First-principles data

| Formula | Symmetry | Case | Theory | net magnetic moment μ [μ_B/atom] |
|---|---|---|---|---|
| RuPt$_2$Al$_4$ | C2/m, no. 12 | - | r²SCAN | 0.05 |
| Ni$_5$Cu$_7$ | P3m1, no. 156 | (0001)-plane biaxial strain: -2.4% | r²SCAN | 0.20 |
| Mn$_4$PdPt | Amm2, no. 38 | - | TASK | 2.64 |
| VCr$_2$CoRh$_4$ | I4/mmm, no. 139 | under 6 GPa | SOGGA11 | 0.14 |